Computed values

Formula, Symmetry, System, Theory, Remark, Result
gallium(III) nitride, P63mc, "substitutional Fe on the Ga site at a pure-edge threading dislocation (b = a), Burgers vector 1/3⟨11-20⟩, line along [0001], glide plane (1-100), core structure: 5/7 ring, one defect per 10.4 Å of line", r2SCAN, this method missed its lab check in Si, "dislocation binding energy (positive = attractive), EF at 51% of the gap above the VBM, charge +1 at the core and 0 in the bulk 0.98 eV; defect–dislocation binding energy for q = +1, positive for attraction 2.18 eV; defect–dislocation binding energy for q = 0, positive for attraction 0.53 eV"
N vacancy in a stack of amorphous ZrO2 sandwiched between TiN(001) electrodes, -, "electrode surface layer at interface 1, local coordination 5×Ti, areal concentration 8.6×10¹³ cm⁻²", r2SCAN, one site in one model; not checked against measurements, E_f at the electrode's EF (N2 molecule reference) 3.05 eV
α-aluminum oxide, R-3c, "aluminum monovacancy complexed with silicon incorporated on the aluminum sublattice (VAl–SiAl), charge 0, spin 1, about C1 symmetry, nucleus: Al with 6 O at 1.80 to 2.07 Å, 1.94 Å from the atom with the most spin, mean of 2 alike", DD-PBE0 on HSE06 geometries, -, quadrupole coupling constant CQ(²⁷Al) 2.52 MHz; spin density integrated over the atom's Voronoi cell -0.006 electrons
interstitial B in the Mo(110) subsurface, -, "B areal density 1.8 nm⁻², energetically preferred site in the top 2.15 Å of the solid", rev-vdW-DF2, -, B height above the topmost atoms of the clean surface -0.73 Å; minimum B–Mo interatomic distance 2.01 Å; Bader charge on B -0.83 e